Computed values

Formula  Space group  Method  Bulk modulus [GPa]
NbMo  Pm-3m  GGA-PBEsol  232